Within r²SCAN, hexagonal sodium antimonide (space group P63/mmc, no. 194) (+0.75% (0001) biaxial strain) is found to have a lowest zone-centre optic mode frequency (negative when imaginary) of 46.96 cm⁻¹. MoN (molybdenum mononitride) (space group P63/mmc, no. 194) (same cell size and shape as NbN) was studied in GGA-PBEsol, where its N(E) within ~0.2 eV of EF equals 0.896 states/eV per atom and its average Fermi velocity equals 3.397 10⁵ m/s. Within GGA-PBE, a nanosheet of SnBiSbTe4 is found to have a conduction band minimum below the vacuum level of 4.40 eV. ordered Sc0.125Ga0.125Al0.75N (space group C2/m, no. 12) (-1.5% (100) biaxial strain) was studied in GGA-PBEsol, where its calculated energy gap equals 2.50 eV.